Simulation summary

Task: estimate the GGA-PBEsol result for Sr₂SH₂ (space group P3̄m1).
Answer: lowest optical phonon at the zone centre (negative if imaginary) 101.2 cm⁻¹, onset of strong absorption (10 per μm) 3.099 eV, reflectance at 589 nm 15.50 %, refractive index at 589 nm 2.299, extinction coefficient at 589 nm 0.000 and refractive index at 193 nm 2.109